Calculated properties

r2SCAN+rVV10 predicts that the band of the skeletal bend at CH bonded to two C and Hf (the lower in wavenumber of 2 such; 4 modes per cell) at the reacting site before the step O-Hf(C5H5)2Cl* + H2O → O-Hf(C5H5)2(OH)* + HCl (earlier: HfCp2Cl2 binds at O-H and loses Cl as HCl) on α-cristobalite SiO2(101) with a single-silanol density of 4.9 nm⁻² (1.6 nm² cell) (remark: such values missed their lab check in r2SCAN+rVV10) has a harmonic wavenumber of the band's lowest mode of 620 cm-1 and a harmonic wavenumber of the band's highest mode of 638 cm-1. RPBE//rev-vdW-DF2 gives atomic H adsorbed on Co/Si-terminated CoSi(100) precovered with 1.9 (EtCp) per nm² (1.56 nm² cell) (remark: the same calculation in rev-vdW-DF2 missed its lab check on clean surfaces; the clean surface's cell may differ in width) a change in adsorption energy from the clean surface (positive if weaker) of 0.03 eV. DFT-r2SCAN gives a freestanding 0.73 nm (100) film of AlPt (space group P213) (6 atomic layers, both faces Al/Pt-terminated and cut 0.92 Å above the next Al/Pt layer, with 4.2 H atoms/nm² adsorbed in an ordered layer on the top face, 300 K, current along the more conductive in-plane <100> axis) (remark: not checked against measurements) a ballistic conductance per width of 3.14 G₀/nm, a ballistic conductance per cross-sectional area of 0.333 ×10¹⁵ S/m², a ratio to the bulk's ballistic conductance per area of 1.65, a ratio to the bulk's conductivity (at the same constant relaxation time) of 1.49 and a ratio to the clean film's ballistic conductance (along the same crystal direction) of 0.704. HSE06-D3(BJ)//r2SCAN+rVV10 predicts that the reaction Si2Cl6 → SiCl3* + SiCl3* (dissociative adsorption; SiCl3 = trichlorosilyl) on clean wurtzite ZnO(10-10) surface (1.34 nm² cell) (remark: r2SCAN+rVV10 missed its lab check on barriers) has an activation barrier (from the adsorbed state) of 0.31 eV, a transition-state energy (relative to the separated reactants) of -1.06 eV, a reverse barrier of 2.13 eV and an overall barrier (largest rise from any state to a later one) of 0.31 eV. ωB97M-V/SMD//B3LYP-D4 gives the second transition state in the aqueous cleavage of the Si-P bond of SiH2(OH)-PH2 (a cluster model of phosphorus-doped silicon) by F⁻ with NH4⁺ (3 further explicit waters, etchant at 1 mol/L, its parts already together, associative path; at this point: Si-P breaks) a Si-P Wiberg bond order (bond to the leaving group) of 0.25, an intrinsic atomic orbital charge on the central Si of 1.35 e and an intrinsic atomic orbital charge on the leaving P of -0.60 e. r2SCAN ΔSCF on r2SCAN+rVV10 geometries gives a Si atom (in C6H18N3Si; bonded to 3 N, and to Pt of the surface) of reacted SiH(NMe2)3 (split into C6H18N3Si (on Pt) and H (on Pt)) on Pt(111) (clean surface) (coverage 0.94 per nm²) (remark: its lab check passed, but had no case like this; other products may be lower) a core-level Si 2p3/2 binding energy (from the Fermi level, calibrated to one measured line) of 101.04 eV. PBEsol on r2SCAN geometries predicts that Rh migration by the vacancy mechanism in WC (space group P-6m2) (on W's site, paired with a vacancy of W) (remark: not checked against measurements; activation energies built on it missed their lab check) has a migration barrier (within the (001) plane) of 4.06 eV, a upper bound on the migration barrier (in all three dimensions) of 4.36 eV and a top of the highest hop in which the guest moves (above the lowest guest-vacancy pair) of 3.83 eV. harmonic transition-state theory on RPBE//rev-vdW-DF2 gives the reaction Si2H6* → SiH3SiH2* + H* on Si-terminated tetragonal WSi2(112) precovered with 8.0 Cl per nm² (1.24 nm² cell) (remark: the layer has a lower arrangement that the search missed; the saddle has no imaginary mode on a rigid slab; the surface itself rearranges; may include a further rebuilding of the surface; any barrier to entering the layer is left out) a log10 of the reaction probability per collision from the gas (300 °C, if the layer doesn't block it) of -20.3. harmonic transition-state theory on r2SCAN+rVV10//rev-vdW-DF2 predicts that the reaction Mo(PhEt)2* → Mo(cyclo[C(CHCH3)CHCHCHCHCH])(PhEt)* + H* on Mo(321) precovered with 5.4 CO per nm² (1.67 nm² cell, PhEt: ethylbenzene) (remark: the same calculation in rev-vdW-DF2 missed its lab check on clean surfaces' barriers; the barrier may be too low, as DFT didn't follow the whole path; may be too fast, as any rise to the separated fragments isn't counted) has a log10 of the reaction probability per collision from the gas (300 °C, if the layer doesn't block it) of 0.0. DFT-r2SCAN predicts that an O atom (bonded to 3 In and 1 Zn; 3.89 Å from the defect) at interstitial H (charge -1; as a hydroxyl; nearest metals Zn at 2.4 Å, In at 2.5 Å, Zn at 2.8 Å, Zn at 2.8 Å and Zn at 2.9 Å) in a-In-Zn-O (cation ratio In:Zn = 2:1) (remark: not checked against measurements; a learned potential made the glass; it may ionize in a larger cell; metals trap two of the electrons, and in HSE06 such forms are almost never as stable as charge +1; includes a lasting rearrangement of the glass; without the cell's charged background, about 0.2 eV higher per unit of positive charge; with the core hole its sign may differ) has an initial-state O 1s binding-energy shift (relative to its element's mean in the defect-free film) of 0.39 eV and an initial-state O 1s binding-energy shift (relative to the same atom without the defect) of -0.06 eV. DD-PBE0 predicts that diffusion of V_O along the (110) twin interface in monoclinic-phase HfO2 (charge +2) (remark: the same calculation in r2SCAN missed its lab check; no finite-size charge correction) has a migration barrier (along [001]) of 0.83 eV, a migration barrier (in the plane, perpendicular to [001]) of 0.87 eV and a migration barrier in the easiest direction minus the bulk's of 0.00 eV. r2SCAN ΔSCF on r2SCAN+rVV10 geometries predicts that an F atom (in F6Mo; bonded to Mo, and to Si of the surface) of reacted MoF6 (split into F5Mo (on Ge) and F (on Si)) on Si0.5Ge0.5(100), with OH on each dimer's Si and H on its Ge, on alternate sides of the row (coverage 0.82 per nm²) (remark: its lab check passed, but had no case like this; one random arrangement of the alloy; other products may be lower) has a core-level F 1s binding energy (from the vacuum level of the adsorbate-free surface, calibrated to one measured line) of 690.56 eV. rev-vdW-DF2 predicts that CoCp2 adsorbed on bare Rh(111) (coverage 1.01 per nm², intact) (remark: the same calculation in r2SCAN+rVV10 missed its lab check; partly dissociated, with a bond stretched by over 18%) has an adsorption energy (negative if bound) of -2.88 eV. PBE0-D3(BJ)//ωB97X-D3(BJ) predicts that the gas-phase ion-pair formation e⁻ + Cr(C6H6)(CO)3 → Cr(CO)3⁻ + C6H6⁺ + e⁻ (remark: not checked against measurements; the double hybrid and the other functionals disagree; a ground state's spin is unsure) has a thermochemical threshold energy at 0 K of 10.34 eV. collision-limit rate theory on ωB97M-V//ωB97X-D3(BJ) gives the homogeneous gas-phase protolytic reaction between MoH(O)2Br and H2 producing MoH2(O)2 and HBr (remark: this method missed its lab check on rates; no saddle was found, and the real rate may be far lower) a log10 of an upper bound on the rate constant in cm³ molecule⁻¹ s⁻¹ (100 °C, high-pressure limit) of -27.7, a log10 of an upper bound on the rate constant in cm³ molecule⁻¹ s⁻¹ (200 °C, high-pressure limit) of -23.7, a log10 of an upper bound on the rate constant in cm³ molecule⁻¹ s⁻¹ (300 °C, high-pressure limit) of -21.0 and a log10 of an upper bound on the rate constant in cm³ molecule⁻¹ s⁻¹ (400 °C, high-pressure limit) of -19.2. DFT-r2SCAN gives O diffusion along the coincidence interface of Ru(0001) with Al-terminated α-Al2O3(0001) (matched at 3:1 surface cells, rotated by 30°, Al2O3 strained by -1.6% and -1.6%) (remark: this method missed its lab check; an idealized interface; some host atoms leave their sites in the lowest form; the cell's two interfaces act on each other across the thin layer) an energy of the interstitial O above the most stable state of O there of 0.00 eV. transition-state theory on RPBE//r2SCAN+rVV10 predicts that the reaction F* + H* → HF(g) (recombinative desorption) at facing atoms of two dimer rows (Ge-F and Ge-H) on Ge(001)-(2×1):H surface, apart from the reacting sites (2.56 nm² cell) (remark: r2SCAN+rVV10 missed its lab check on barriers; a state with two lone dangling bonds may have a lower, spin-polarized form) has a log10 of the rate constant of crossing the barrier in s⁻¹ (300 °C) of -2.4, a log10 of the rate constant of crossing the barrier in s⁻¹ (400 °C) of 0.0 and a log10 of the rate constant of crossing the barrier in s⁻¹ (500 °C) of 1.8. r2SCAN+rVV10 gives a free-standing (100) film of 6 cation layers cut from polar orthorhombic (Pca21) ZrO2 (polar axis c, 1×2 cell, bare, doped with 2 Dy for Zr and 1 O vacancy per 51 Å² cell, dopants in the second cation layer) (remark: not checked against measurements; the doped film is only metastable) a solution energy (taking up bixbyite Dy2O3 and giving off monoclinic ZrO2) of 0.495 eV per Dy and a change on doping in the vacuum-level step (face near the dopants minus far face) of -0.38 eV. r2SCAN molecular dynamics predicts that the recoil ejection of SiF from the surface of H/Si(110) (initially one H atop each surface Si) with 7.2 × 10¹⁴ cm⁻² of the H replaced by F (kick along the outward normal to the group SiF as a whole, which has 3 Si-Si bonds to the surface and whose Si lies 1.33 Å below the highest atom, 1.25 nm² cell at 0 K, one trajectory after a recoil of 8.874 eV) has a kinetic energy of the SiF along the normal (at 8.79 fs) of 7.97 eV, a kinetic energy of the SiF along the normal (at 17.79 fs) of 6.24 eV, a kinetic energy of the SiF along the normal (at 29.79 fs) of 4.15 eV, a kinetic energy of the SiF along the normal (at 41.79 fs) of 2.79 eV, a kinetic energy of the SiF along the normal (at 59.79 fs) of 1.60 eV and a kinetic energy of the SiF along the normal (at 82.29 fs) of 0.78 eV. r2SCAN + one-dimensional multiphonon theory with HSE06 coupling gives the Ca_{Ga}-P_{N} complex in GaN (gallium nitride) (net spin 1 μB at charge 0 and 0 μB at charge -1) (remark: the pair isn't bound at some charges; from an extrapolated curve; other routes probably dominate; such values missed their lab check badly, and real capture can be far faster) a direct multiphonon capture cross-section at 300 K (hole capture at charge -1) of 2.7e-16 cm². DFT-r2SCAN gives ZrB2 (zirconium diboride) (space group P6/mmm) (AlB2-type structure, in tension along [0001], other stresses relaxed) a transverse strain (along [2-1-10], at 1% tensile strain) of -0.2 %, a transverse strain (along [2-1-10], at 2.5% tensile strain) of -0.5 %, a transverse strain (along [2-1-10], at 5% tensile strain) of -0.8 %, a transverse strain (along [2-1-10], at 7.5% tensile strain) of -1.2 %, a transverse strain (along [2-1-10], at 10% tensile strain) of -1.5 % and a transverse strain (along [2-1-10], at 12.5% tensile strain) of -1.8 %. r2SCAN+rVV10 predicts that a single Ti adatom on uncoated GaAs(110) (remark: this method missed its lab check on metal adatoms; the adatom is metastable, as it's lower once it enters or rearranges the surface; it lies within the top layers, so is no ordinary adatom; functionals disagree on its spin) has an adsorption energy from the free atom (negative if bound) of -3.694 eV. ωB97X-D3(BJ) predicts that the insertion channel of the gas-phase SiHCl + SiH2Cl2 reaction leading to SiH2ClSiHCl2 has a reaction entropy at 298 K and 1 bar of -154.5 J/(mol K) and a zero-point contribution to the reaction enthalpy of 9.3 kJ/mol. r2SCAN+rVV10 on rev-vdW-DF2 geometries predicts that an ordered monolayer of the amine C18H39N (R-NH2 → RNH2*, R = octadecyl) on unmodified palladium (111) (4.36 molecules per nm², 2 per cell) (remark: this kind of calculation missed its lab check; r2SCAN+rVV10's magnetism here may be an artefact; such changes were mostly too negative) has a change in work function on coating of -2.98 eV. RPBE//rev-vdW-DF2 gives AlClF2 adsorbed on Al-terminated NiAl(100) (remark: the same calculation in rev-vdW-DF2 missed its lab check) an adsorption energy (negative if bound) of -2.04 eV and a formation energy (against Al(s), HCl(g), HF(g) and H2(g)) of -5.35 eV. RPBE on r2SCAN+rVV10 geometries predicts that a short-circuited Pt(001)/PbTiO3(001)/Pt(001) capacitor with a tetragonal P4mm film (17 cation planes thick, ending in TiO2, fcc Pt strained to fit the film, abrupt single-domain model, with Al in place of all the outermost cations at its top interface, polarized toward the top interface) (remark: the same calculation in HSE06 missed its lab check; carriers spilled into the film in r2SCAN+rVV10, so barriers and fields reflect a pinned band edge, not the interface) has an electron barrier (interface that the polarization points away from) of 0.64 eV, an electron barrier (interface that the polarization points toward) of -0.16 eV, a hole barrier (interface that the polarization points away from) of 1.11 eV and a hole barrier (interface that the polarization points toward) of 1.91 eV. r2SCAN-D4/SMD//B3LYP-D4 gives the In-N hydrolysis step in acidic wet etching of InN (modeled by the In(OH)F(H2O)-NHIn(OH)2(H2O) cluster) with aqueous H3O⁺ (3 further explicit waters, etchant at 1 mol/L, hydrolysis) (remark: this method missed its lab check; the change with temperature is unreliable; the metal has fewer neighbors than in many solids, so may react far more easily than its film; the metal may hold too few waters; ωB97M-V's barriers on metals are below measured ones; forms with a further bridge, which can be much lower, were left out) a log10 of the Eyring rate per bond in s⁻¹ (80 °C, 1 mol/L of etchant) of 1.8 and a log10 of the Eyring rate per bond in s⁻¹ (160 °C, 1 mol/L of etchant) of 3.7. LAK on r2SCAN geometries predicts that oxygen-doped P6₃mc InN with 1.39% substitution on the nitrogen sublattice (4.5×10²⁰ dopant atoms/cm³) (periodic array of neutral dopants, at the undoped r2SCAN lattice, no spin-orbit coupling) (remark: not checked against measurements) has a shift of the valence band edge on doping (aligned at the host's cores) of -0.027 eV, a spectral weight kept by the valence band edge of 98 %, a share of the valence band edge on O of 0.1 %, a shift of the conduction band edge on doping (aligned at the host's cores) of -0.058 eV, a spectral weight kept by the conduction band edge of 99 % and a share of the conduction band edge on O of 0.5 %. a mean-field microkinetic model on RPBE//rev-vdW-DF2 (worse than guessing on published processes) predicts that Ru(0001) surface under thermal ALD of Ru with Ru3(CO)12, NH3 and H2 supplied in turn (doses: 10 Pa for 2 s then 100 Pa for 10 s then 100 Pa for 10 s, with 5 s purges) (remark: this model missed its lab check; the model has no sink for the precursor's carbon, so any that stays limits growth; unlimited, CVD-like growth from an endless supply of gas, with solid C favoured) has a net Ru growth per cycle (200 °C) of 140000 atoms/nm². DFT-HSE06 predicts that interstitial Fe in α-Al2O3 (space group R-3c) (in its lowest form at each charge) (remark: the spin is unsure; not checked against measurements) has a relaxation volume (charge +2, Fermi level at the valence band top) of 9.9 Å³, a relaxation volume (charge +2, Fermi level at the conduction band bottom) of 26.3 Å³, a slope of the formation energy with tensile biaxial strain in the (001) plane (charge +2, Fermi level at the valence band top) of 46 meV/% and a slope of the formation energy with tensile strain under uniaxial stress along [100] (charge +2, Fermi level at the valence band top) of 16 meV/%. BEEF-vdW on rescaled rev-vdW-DF2 geometries gives outward diffusion of Cl at the Al-terminated γ-TiAl(110) surface (indices of the four-atom cell, 1.5 Cl atoms/nm², from its most stable site 2.15 to 5 Å deep to that up to 2.15 Å deep) (remark: not checked against measurements; metastable, as a structure with a displaced host atom lies lower; the saddle leads to a state with a displaced host atom) an overall barrier (without zero-point energy) of 1.47 eV. LAK on r2SCAN geometries predicts that an In atom (bonded to 6 O; 3.41 Å from the defect) at interstitial H (charge +1; as a hydroxyl; nearest metals In at 2.6 Å, In at 2.6 Å, In at 3.0 Å, In at 3.4 Å and In at 3.4 Å) in a-In-Ga-O (cation ratio In:Ga = 1:1) (remark: such values missed their lab check, which had only other elements; a learned potential made the glass) has a quadrupole coupling C_Q of ¹¹⁵In of 236 MHz.